compound & method & remark & standard deviation among sites of the filled Kohn-Sham level of hydrogen, charge state -1 [eV] \\
\hline
a-In-Si-O (In:Si = 14:1) containing an H_i defect & HSE06 & a learned potential made the glass; probably too shallow; leaves out levels buried in the valence band & 0.19 \\
a-In-Ga-Mg-O (In:Ga:Mg = 1:1:1) containing an H_i defect & HISS & a learned potential made the glass; leaves out levels buried in the valence band & 0.26 \\